1. Ag5InSn2 (space group I4/mmm): PBEsol density of states within about 0.4 eV of the Fermi level 0.317 states/eV per atom
2. Mg2RhAu(110) (space group P4/mmm), film 13.7 angstroms in thickness: r²SCAN+D3(BJ)-ATM surface energy 1.5 J/m²
3. Sr3InAlSi2(010) (space group Imm2), film 9.5 angstroms in thickness: HSE06 work function 3.2 eV
4. ordered W1.5Mo0.5SiC3 (space group P3m1), Va_Si^{×} (site 1 of 2), supercell size: 48 atoms: HSE06 density of states within about 0.4 eV of the Fermi level 0.323 states/eV per atom
5. Ti8C4N3O (space group R-3m), B_C (site 1 of 2), sublattice concentration 1/8: PBEsol substitution energy 1.1 eV
6. ordered Sc2Te0.5Se2.5 (space group C2): OFR2 (remark: doubtful: it includes the strain energy of another functional's geometry) energy of mixing from Sc2Te3 and Sc2Se3 in the R-3c structure 15.09 meV/atom
7. Rh5Pt2 (space group I4/mmm): PBEsol elastic constant C33 438.7 GPa, elastic constant C44 152.6 GPa, Poisson's ratio (Hill average) 0.294, longitudinal speed of sound in a polycrystal 5.592 km/s, transverse speed of sound in a polycrystal 3.021 km/s, elastic Debye temperature 417.1 K
8. FeP4, film with its surfaces parallel to the (110) planes, ≈9 Å thick, P → As substitution at the outermost P sites: mBEEF calculated band gap 1.1 eV
9. Ba2Zr3O8(110) (space group C2/m), film 11.5 angstroms in thickness: SG4 ionization energy 4.9 eV
10. As2Te2S (space group C2/m): r²SCAN+D3(BJ) energy of mixing from As2Te3 and As2S3 in the C2/m structure 52.17 meV/atom
11. Hf2Sn(001) (space group I4/mmm), film 4.8 angstroms in thickness: r2SCAN density of states within about 0.2 eV of the Fermi level 1.390 states/eV per atom
12. Ir2Si(001) (space group Pnma), film 7.6 angstroms in thickness: HSE06 work function 5.1 eV
13. ordered Mg0.125Zn0.875Se0.25Te0.75 (space group P1), Te_i^{×}, relative to the pure elements, supercell of 32 atoms: PBEsol formation energy 2.0 eV
14. LiCN4H2O, Si_C in a sheet, sublattice concentration 1/4: HSE06 (remark: doubtful) electron affinity 1.4 eV
15. Zr2TiPtSi4 (space group Pm), neutral Pt vacancy, 32-atom cell: optB88-vdW density of states within about 0.4 eV of the Fermi level 0.513 states/eV per atom
16. PdAuIn2 (space group P4/mmm): PET-OMAD-S (machine-learned potential) bulk modulus 106 GPa
17. MgHfPtZn(110) (space group F-43m), film 6.8 angstroms in thickness: HSE06 (remark: doubtful: it includes the strain energy of another functional's geometry) surface energy 1.5 J/m²
18. Rb2CdF2Cl2(100) (space group I4/mmm), film 6.9 angstroms in thickness: r²SCAN+D3(BJ)-ATM surface energy 0.4 J/m²
19. RbLi2SbBr6 (space group R-3): MACE-MPA-0 (machine-learned potential) volume 36 Å³ per atom
20. Ga2S2Te (space group I41md), Ta_Ga, sublattice concentration 1/16: r2SCAN lattice constant a 7.176 Å, lattice constant c 10.29 Å, mean distance from the doped site to its 4 nearest neighbours 2.470 Å, change in volume per atom 1.554 %
21. Heusler Co2FeSi, Zn_Si, sublattice concentration 1/8: PBEsol density of states within about 0.4 eV of the Fermi level 0.965 states/eV per atom, spin polarisation near the Fermi level -60.56 %, net spin moment of the cell 42.43 μB, largest spin moment on one atom 2.765 μB
22. RbKAgP (space group Amm2), Na substituting for Rb, 1 in 8: HSE06 substitution energy 0.1 eV
23. Li3TaO4 (space group P2/c), Va_Li^{×} (site 4 of 6), relative to the pure elements, supercell of 48 atoms: r2SCAN formation energy 5.2 eV
24. Zr4MoGa3 (space group I4/mcm): r²SCAN+SOC volume 19 Å³ per atom